* reaction Zr(cyclo[CCHCHCHCH])* → Zr* + cyclo[CCHCHCHCH]* on Al-terminated D023-ZrAl3(110): r²SCAN+rVV10//rev-vdW-DF2 (remark: this method puts whole depositions too far uphill) reaction energy E_rxn, non-interacting separate adsorbates 1.77 eV
* *CH₃CH₂CH₂C → *CH₃CH₂CHC + *H on Ni₂Al₃(10-11) (Al-terminated): rev-vdW-DF2 (remark: not checked against measurements) reaction energy E_rxn, non-interacting separate adsorbates 0.26 eV
* a-SiO₂ surface with OH coverage of 4.1 nm⁻², etch step (*O)SiF3 + HCl(g) + NH3(g) → *OH + NH3(g) + SiClF3(g) (HCl breaking the last Si-O back bond, with NH3 as the proton's relay; once the site has reacted with 2 HF), scission of the 1.60 Å bond at the Si with starting bonds Si-F 1.56, 1.57, 1.57 Å and Si-O 1.60 Å, in-plane cell area 1.45 nm²: HSE06-D3(BJ)//r²SCAN+rVV10 with a CCSD(T) cluster correction (remark: not checked against measurements; one patch of a glass that a learned potential made; one site of one small amorphous model; the product is barely a minimum; the surface is metastable, as it has a lower form) ΔE (separated reactants → adsorbed products) -0.22 eV, energy change on desorption of both gaseous product molecules 0.64 eV
* reaction Al(dmap)(CH3)2* → Al(dmap)(CH3)* + CH3* on Al-terminated θ-CuAl2(001) precovered with 3.3 dmap per nm², 1.83 nm² cell, dmap: 1-dimethylamino-2-propoxide: r²SCAN+rVV10//rev-vdW-DF2 (remark: this method puts whole depositions too far uphill) reaction energy E_rxn, non-interacting separate adsorbates 1.21 eV
* the reaction CH2CHCHCH2* → CH2CHCHCH* + H* on Rh(100): r²SCAN+rVV10//rev-vdW-DF2 (remark: not checked against measurements) reaction energy E_rxn, non-interacting separate adsorbates -0.07 eV
* CHCHCHCHCCHCH* → CHCHCCHCHCHC* + H* on the Ni/Si-terminated NiSi(010) surface (lattice parameters b < a < c): RPBE//rev-vdW-DF2 (remark: not checked against measurements; the surface itself rearranges) reaction energy E_rxn, non-interacting separate adsorbates -0.43 eV
* CCC* dissociation into C2* and C* on Ni(111): r²SCAN+rVV10//rev-vdW-DF2 (remark: not checked against measurements) reaction energy E_rxn, non-interacting separate adsorbates 0.24 eV
* HCl(ads) → Cl(ads) + H(ads) on Mo₃Si(110) (Si termination) with 8.9 Cl nm⁻² preadsorbed, 1.35 nm² of surface per periodic cell: rev-vdW-DF2 (remark: not checked against measurements; the layer rearranges into a higher form than its reference, and a lower one may exist) reaction energy E_rxn, non-interacting separate adsorbates 0.10 eV
* (100)-oriented Si₀.₅Ge₀.₅ with a 2×1 surface whose dimer atoms each carry one Cl, etch step (*Si)2SiCl2 → the surface without it + SiCl2(g) (SiCl2 leaving; once the site has reacted with 1 HCl), at the Si that starts bonded to Cl at 2.06, Cl at 2.07, Si at 2.36 and Si at 2.38 Å, whose 2.36 Å bond breaks, whose 2.38 Å bond breaks, 1.22 nm² cell: RPBE//r²SCAN+rVV10 (remark: r2SCAN+rVV10 missed its lab check on desorption; includes the strain of a crowded layer; one random arrangement of the alloy; other bonds change too) ΔE_r (final state: separated products) 1.20 eV, desorption energy of the gas-phase product -0.31 eV
* H-terminated Ge(001)-(2×1) except at the reaction site, reaction F* + H* → HF(g) (recombinative desorption) at the two atoms of one dimer (Ge-F and Ge-H), cell cross-section 2.56 nm² parallel to the surface: HSE06-D3(BJ)//r²SCAN+rVV10 with a ωB97M-V cluster correction (remark: not checked against measurements) reaction energy including product desorption 1.80 eV, ΔE_r to the adsorbed product state, prior to desorption 1.49 eV, product desorption energy 0.31 eV
* GaF₃(01-12) with an extra GaF₃ formula unit, ligand transfer F* + HCl → Cl* + HF, which hands Cl to the added Ga atom (originally bonded to 6 F), simulation cell with a 2.01 nm² cross-section parallel to the surface: r²SCAN+rVV10 (remark: not checked against measurements; a surface atom is also pulled from its site; the product has a lower form) E_rxn, isolated reactants to isolated products 0.14 eV, E_des of the gaseous product 1.47 eV
* amorphous Nb2O5, reaction Nb-O + CH3OH → Nb-OCH3 + H-O of one molecule with one Nb-O bond, at one 1.83 Å bond picked as typical, with the attacked Nb bonded to 5 O, and the leaving O to 2 Nb at an angle of 136° to the bond: rev-vdW-DF2 on r²SCAN+rVV10 geometries (remark: the same calculation in r2SCAN+rVV10 missed its lab check on reaction energies; a learned potential made the glass; other bonds change too; the search is unsure in glasses with a metal; the attacked bond doesn't fully break; includes a lasting rearrangement of the glass; the search may have missed a lower form) reaction energy relative to the gas-phase molecule and the pristine glass (negative = exothermic) -0.02 eV
* the reaction Al(CH3CH(CH2)CH3)3Cl* + Co(tmeda)Cl* → Co(CH3CH(CH2)CH3)(tmeda)Cl* + Al(CH3CH(CH2)CH3)2Cl* on Al/Co-terminated CoAl(110), tmeda: tetramethylethylenediamine: rev-vdW-DF2 (remark: this method puts whole depositions too far uphill; a bond is so stretched that an adsorbate may be little more than its pieces) reaction energy E_rxn, non-interacting separate adsorbates -0.41 eV
* SiH₂Cl₂* dissociation to SiHCl₂* and H* on C₆H₆-precovered (1.7 nm⁻²), Si-terminated C54-TiSi₂(111), 1.82 nm² of surface per periodic cell: rev-vdW-DF2 (remark: not checked against measurements; it may split as it lands) reaction energy E_rxn, non-interacting separate adsorbates -0.51 eV
* the reaction SiI3CH2CHCH2* → CH2CHCH2* + SiI3* on Co/Si-terminated CoSi2(110): r²SCAN+rVV10//rev-vdW-DF2 (remark: not checked against measurements) reaction energy E_rxn, non-interacting separate adsorbates -0.93 eV
* H-passivated InN(0001), except at the reaction site, reaction NH2* + H* → NH3(g) (recombinative desorption) at two neighbouring top atoms (In-NH2 and In-H), 3/4 ML H, 1.30 nm² supercell: RPBE//r²SCAN+rVV10 (remark: not checked against measurements; a structure isn't fully relaxed; its electronic state is in doubt; the surface rearranged as it relaxed) ΔE_r to the adsorbed product state, prior to desorption -0.31 eV, product desorption energy 0.84 eV
* a-SiCN:H (21 at.% H, Si₄₆N₃₂C₂₆H₂₈), reaction Si-H + HBr → Si-Br + H2 of one molecule with one Si-H bond, for one representative 1.5 Å bond, attacked Si with Si–H 1.50 Å and Si–C 1.82, 1.84 and 1.88 Å, leaving H bonded to 1 Si: rev-vdW-DF2 on r²SCAN+rVV10 geometries (remark: the same calculation in r2SCAN+rVV10 missed its lab check on reaction energies; the glass is a bond-switching model; this glass's gap and easiest reactions may be those of defects) ΔE_rxn (vs. free molecule + empty glass, by-product removed to the gas phase, negative = favourable) -0.50 eV
* surface reaction Mo(cyclo[CCHCHCHCHCH])(ads) → Mo(ads) + cyclo[CCHCHCHCHCH](ads) on Mo₅Si₃(110) (Si termination): rev-vdW-DF2 (remark: this method puts whole depositions too far uphill) reaction energy E_rxn, non-interacting separate adsorbates 1.47 eV
* glassy LaAlO₃, reaction Al-O + NH3 → Al-NH2 + H-O of one molecule with one Al-O bond, for cleavage of one typical Al–O bond of length 1.76 Å, Al center bound to 4 O, departing O bound to 2 Al and 1 La, angles at O of 120° and 134° to the bond: r²SCAN on r²SCAN+rVV10 geometries (remark: the same calculation in r2SCAN+rVV10 missed its lab check on reaction energies; a learned potential made the glass; other bonds change too; the search is unsure in glasses with a metal; the attacked bond doesn't fully break) reaction energy relative to the gas-phase molecule and the pristine glass (negative = exothermic) 1.55 eV
* H-terminated Ge(001)-(2×1) except at the reaction site, reaction Ge2H6(g) → GeH3* + GeH3* (dissociative adsorption; GeH3 goes to the B atom and GeH3 to the Ge atom) at the two atoms of one dimer (bare Ge and bare B), cell cross-section 2.56 nm² parallel to the surface: r²SCAN+rVV10 (remark: not checked against measurements; other bonds change too; the product isn't quite the equation's) reaction energy ΔE, separated reactants → product -0.76 eV
* *CH₂OH → *HCHO + *H on NiAl(100) (Al-terminated): rev-vdW-DF2 (remark: not checked against measurements) reaction energy E_rxn, non-interacting separate adsorbates -0.94 eV
* otherwise clean Ge(001)-(2×1) surface, reaction CH3* + H* → CH4(g) (recombinative desorption) at the two atoms of one dimer (Ge-CH3 and Sn-H), cell cross-section 2.56 nm² parallel to the surface: r²SCAN+rVV10 (remark: not checked against measurements; the surface rearranged as it relaxed) reaction energy including product desorption 0.51 eV, ΔE_r to the adsorbed product state, prior to desorption 0.32 eV, product desorption energy 0.19 eV
* amorphous Si2N2O, reaction Si-O + H2S → Si-SH + H-O of one molecule with one Si-O bond, at one 1.64 Å bond picked as typical, with the attacked Si bonded to 1 O and 3 N, and the leaving O to 2 Si at an angle of 133° to the bond: r²SCAN on r²SCAN+rVV10 geometries (remark: the same calculation in r2SCAN+rVV10 missed its lab check on reaction energies; a learned potential made the glass; the attacked bond doesn't fully break) reaction energy relative to the gas-phase molecule and the pristine glass (negative = exothermic) 2.84 eV
* bare GaP(110), etch step *GaBr + HBr(g) → *GaBr-Br + H (on 1 P), where Br is shared with Ga (HBr splitting its H-Br bond; once the site has reacted with 1 HBr), 1.25 nm² cell: ωB97M-V//r²SCAN+rVV10 (remark: not checked against measurements; the product is barely a minimum) ΔE_rxn (separated reactants → product) -0.75 eV